Computed values

When the etch step (*Ge)SiF3 + HCl(g) → *GeH + SiClF3(g) (HCl breaking the last Si-Ge back bond) on Ge(111) with a monolayer of H (one on each outermost Ge atom) (simulation box with 1.25 nm² in-plane area) is calculated with r2SCAN+rVV10, the Si-Cl distance at the transition state (a bond that the reaction forms) is 2.57 Å, the Ge-H distance at the transition state (a bond that the reaction forms) is 1.91 Å, the Cl-H distance at the transition state (a bond that the reaction breaks) is 1.71 Å, the Si-Ge distance at the transition state (a bond that the reaction breaks) is 2.69 Å and the lower bound on the transition state's imaginary frequency is 721 cm-1.